Calculated properties

Formula & Case & Functional & Remark & Result \\
\hline
one P atom on free-standing pristine monolayer h-BN & - & r2SCAN+rVV10 & barely checked against measurements & binding energy (at its deepest site, against the free atom, positive if bound) 0.14 eV \\
a-Al₂O₃ (7.2 OH/nm²) & reaction Ru(tmm)(CO)3 → Ru(tmm)(CO)2* + CO (Ru(tmm)(CO)3 = tricarbonyl(trimethylenemethane)ruthenium) at a full inhibitor layer of (dimethylamino)trimethylsilane (bound by SiMe3(NMe2) + H* → SiC3H9* + C2H7N; 2.7 per nm²), less one molecule per cell,, lateral cell area 1.11 nm², under 10 Pa of gas & transition-state theory on HSE06-D3(BJ)//r2SCAN+rVV10 & not checked against measurements; one patch of a glass that a learned potential made; the slab has a lower form; with estimated vibrations & log10 of the net rate per site in s⁻¹, ignoring competing reactions (150 °C) -13.2; log10 of the net rate per site in s⁻¹, ignoring competing reactions (250 °C) -10.8; log10 of the net rate per site in s⁻¹, ignoring competing reactions (350 °C) -9.2 \\